Simulation summary

[DFT (PBE)] Pb4S3Se [R-3m]: lattice constant a = 4.285 Å, cell length c = 41.99 Å
[DFT (PBEsol)] Ca2SnO4 (calcium tin oxide) [Pbam], (1 0 0) slab, thickness t = 8.6 Å: mean nearest-neighbor separation = 2.125 Å, height difference between the highest and lowest nuclei in the film = 8.096 Å, shortest interatomic distance d_min = 1.985 Å
[vdW-DF-cx] B20 CoSi: ΔHf = -0.68 eV/atom [measured: formation enthalpy = -100 kJ/mol (298 K)]
[PET-OMat-S (machine-learned potential)] Sc4Al3N7 (scandium aluminum nitride) [R-3m]: ΔHf = -1.59 eV/atom
[DFT (PBEsol)] KInS2 (potassium indium sulfide) [R-3m], (11-20) slab, thickness t = 7.9 Å: IP = 5.10 eV
[DFT (r2SCAN)] NiPd3GeSi3 [Pm] (remark: doubtful: it includes the strain energy of another functional's geometry): excess enthalpy over a mechanical mixture of Pm Ni4GeSi3 and Pm Pd4GeSi3 = 21.03 meV/atom
[DFT (r2SCAN)] AgInS2 [P3m1], Si substituting for In, 1 in 9: DOS near EF (about ±0.4 eV) = 0.148 states/eV per atom
[DFT (PBE)] TaMoC2 (tantalum molybdenum carbide) [P-6m2], neutral V_Mo defect, vs. pure elements, 36 atoms/cell: formation energy E_f = 5.62 eV